crystal & space group & system & theory & remark & result \\
\hline
CH₂C(C)NCHC* → CHC(C)NCHC* + H* on Ni(111) & - & - & rev-vdW-DF2 & not checked against measurements & ΔrE for separately adsorbed species 0.08 eV \\
unsupported (100) thin film of β-phase (C2/m) Ga₂O₃ with a thickness of 6 cation layers & - & orientation referred to a 12.2 Å × 3.0 Å × 5.8 Å cell, 2×1 periodic cell, after adsorption of 1 NH₃ per 35 Å² on each face & r²SCAN+rVV10 & not checked against measurements & average bond length d_avg in cation layer 1 from the surface (mean of both sides of the slab) 1.936 Å; average bond length d_avg in cation layer 2 from the surface (mean of both sides of the slab) 1.929 Å; average bond length d_avg in cation layer 3 from the surface (mean of both sides of the slab) 1.930 Å \\
hexagonal boron nitride & - & magnesium interstitial & DD-RSH-CAM & a lower state may be missing; the carriers may be the host's own; this method missed its lab check on levels & PL FWHM (300 K, hole capture, initial charge +1) 0.92 eV \\
Cl on O's site in amorphous In-Ga oxide (In:Ga = 2:1) & - & at an O site originally bonded to In at 2.08 Å, In at 2.14 Å, In at 2.15 Å, In at 2.40 Å, Fermi level at the conduction band minimum, against ½Cl2 and ½O2 & DFT (r2SCAN) & a learned potential made the glass; not checked against measurements; one site in one model; includes a lasting rearrangement of the glass & defect formation energy, q = -1 4.03 eV \\
silicon & - & defect pair of a substitutional gallium dopant and a substitutional gallium dopant, charge state 0 & DFT (r2SCAN) & such values missed their lab check; one k-point can split like atoms by about 0.3 eV; the frozen core may make Si's shifts 10 to 20% too large & initial-state contribution to the Si 2p XPS binding-energy shift from the pristine crystal, averaged over 6 atoms 3.0 Å from the defect centre -0.21 eV; initial-state contribution to the Si 2p XPS binding-energy shift from the pristine crystal, averaged over 2 atoms 4.1 Å from the defect centre -0.07 eV; initial-state contribution to the Si 2p XPS binding-energy shift from the pristine crystal, averaged over 4 atoms 4.8 Å from the defect centre 0.10 eV; initial-state contribution to the Si 2p XPS binding-energy shift from the pristine crystal, averaged over 2 atoms 4.9 Å from the defect centre 0.05 eV \\
gaseous InCl(NEtMe) & - & name: chloro(ethylmethylamido)indium & r²SCAN-D4//ωB97X-D3(BJ) & not checked against measurements & first vertical ionization energy 8.17 eV; vertical electron affinity 1.32 eV; adiabatic electron affinity 2.38 eV; vertical photodetachment energy of the anion 2.82 eV \\
nickel monosilicide & No. 62 & bound B–vacancy pair, with the vacancy on the Si site,, B coordinated by 6 Ni and 2 Si, vacancy formation energy included, B from B₂H₆ releasing H₂, removed Si referenced to elemental Si & RPBE on rescaled r²SCAN geometries & not checked against measurements & heat of solution without zero-point correction 1.53 eV; solution energy E_sol with r²SCAN ZPE 1.16 eV \\
NH₂N on Ru(0001) & - & - & r²SCAN+rVV10//rev-vdW-DF2 & the same calculation in rev-vdW-DF2 missed its lab check & formation energy w.r.t. NH₃(g) + H₂(g) 0.51 eV \\
Ge(111), with one Cl on each top Ge atom & - & etch step (*Ge)3GeCl + Cl2(g) → (*Ge)2GeCl2 + *GeCl (Cl2 breaking the Ge-Ge back bond), 1.25 nm² cell & HSE06-D3(BJ)//r²SCAN+rVV10 & not checked against measurements; a ligand bridges two atoms, which the equation doesn't show; other bonds change too & reaction energy relative to the separated reactants 1.06 eV \\
CHCC adsorbed on Si-terminated t-MoSi₂(112) & - & - & r²SCAN+rVV10//rev-vdW-DF2 & the same calculation in rev-vdW-DF2 missed its lab check & formation energy w.r.t. CH₄(g) + H₂(g) 4.44 eV \\
β-Si3N4(0001) with 6.0 NH2 and 6.0 NH per nm² & - & reaction N-H* + Ta(NMe2)5 → N-Ta(NMe2)4* + HNMe2 (first ligand exchange), 1.50 nm² cell & RPBE//r²SCAN+rVV10 & not checked against measurements; includes a rearrangement after desorption & E_des (product) -1.89 eV \\
the reaction cyclo[CH2CH2CH2CH2CH2CH2]* → cyclo[CH2CH2CH2CH2CH2CH]* + H* on Mo(110) & - & - & rev-vdW-DF2 & not checked against measurements & ΔrE for separately adsorbed species -0.35 eV \\